{"compound": "reaction Ni(iPr-dad)2* → Ni(iPr-dad)* + iPr-dad* on Ni/Si-terminated NiSi(111) precovered with 3.9 I per nm²", "system": "1.54 nm² cell, iPr-dad: 1,4-diisopropyl-1,4-diazabutadiene", "method": "RPBE//rev-vdW-DF2", "remark": "a lower path may have been missed; any barrier to entering the layer is left out", "energy of the transition state relative to the gas-phase reactant [eV]": 1.82}
{"compound": "amorphous In-Zn-O with In:Zn = 2:1", "system": "O atom (bonded to 2 In and 1 Zn; 3.37 Å from the defect) at interstitial H (charge -1; as a hydroxyl; nearest metals In at 2.4 Å, In at 2.5 Å, Zn at 2.6 Å, In at 2.7 Å and In at 2.8 Å)", "method": "r2SCAN", "remark": "such values missed their lab check; a learned potential made the glass; it may ionize in a larger cell; metals trap two of the electrons, and in HSE06 such forms are almost never as stable as charge +1; includes a lasting rearrangement of the glass", "quadrupole coupling C_Q of ¹⁷O [MHz]": 3.46, "field-gradient asymmetry η": 0.52}
{"compound": "m-ZrO2", "system": "(Al_Zr–Cl_O) defect complex, charge -1, spin 1/2, on the O site with 3 Zr at a mean 2.09 Å, about C1 symmetry, nucleus: Zr with 6 O at 2.11 to 2.29 Å and 1 Cl at 2.52 Å, with the most spin", "method": "HSE06", "remark": "hardly checked against measurements for such a metal; the orbital term is left out, and may be large; the isotropic part lacks core polarization", "axial ⁹¹Zr hyperfine coupling b (A∥ = a + 2b) [MHz]": -11.1}
{"compound": "gaseous ZrCl3", "system": "name: zirconium trichloride", "method": "G0W0@ωB97X-D3(BJ)//ωB97X-D3(BJ)", "remark": "not checked against measurements", "binding energy of occupied level 1 (counted from the highest, with levels of like energy grouped) [eV]": 8.2, "binding energy of occupied level 2 (counted from the highest, with levels of like energy grouped) [eV]": 12.1, "binding energy of occupied level 3 (counted from the highest, with levels of like energy grouped) [eV]": 12.5, "binding energy of occupied level 4 (counted from the highest, with levels of like energy grouped) [eV]": 13.3, "binding energy of occupied level 5 (counted from the highest, with levels of like energy grouped) [eV]": 13.7, "binding energy of occupied level 6 (counted from the highest, with levels of like energy grouped) [eV]": 24.7}
{"compound": "GaN(10-10), with one OH on each top Ga and one H on each top N", "system": "etch step *Ga + *NH + HF(g) + H2O(g) → *Ga-F + *NH-H + H2O(g) (HF splitting its H-F bond over Ga and NH, with H2O as the proton's relay), 0.99 nm² cell", "method": "r2SCAN+rVV10", "remark": "other bonds change too; the saddle may be that of another motion", "zero-point correction to the activation barrier (from the adsorbed state) [eV]": -0.01, "zero-point correction to the transition-state energy (relative to the separated reactants) [eV]": 0.16}
{"compound": "outward diffusion of N at the stepped Mo(321) surface", "system": "the most weakly bound atom of an adsorbed layer of 10.8 N atoms/nm² (6 per cell), with the others left on the surface, from its most stable site up to 2.15 Å deep to that on the surface", "method": "BEEF-vdW on rescaled rev-vdW-DF2 geometries", "remark": "not checked against measurements; metastable, as a structure with another adatom moved lies lower; a whole plane shifted sideways, so it may depend on the slab's size", "overall barrier (without zero-point energy) [eV]": 1.25}
{"compound": "pristine Ir(111)", "system": "ordered monolayer of the sulfonic acid C6H6O3S (R-SO3H → RSO3* + ½ H2, R = phenyl), areal density 4.49 nm⁻², 2-molecule supercell", "method": "r2SCAN+rVV10 on rev-vdW-DF2 geometries", "remark": "not checked against measurements; a thicker slab probably binds a little more strongly", "reaction energy per molecule (from the uncoated surface and the gas, negative if favourable) [eV]": -1.51}
{"compound": "wurtzite ZnO", "space_group": "P63mc", "system": "Cr on Zn's site, net spin 2 μB at charge +2 and 3 μB at charge +1", "method": "HSE06", "remark": "such values missed their lab check", "relaxation energy (charge +2, from the geometry of charge +1) [eV]": 1.24, "Huang Rhys factor (charge +2, from the geometry of charge +1)": 26, "effective phonon energy (charge +2, along the +2/+1 configuration coordinate) [meV]": 44, "effective phonon energy (charge +1, along the +2/+1 configuration coordinate) [meV]": 42}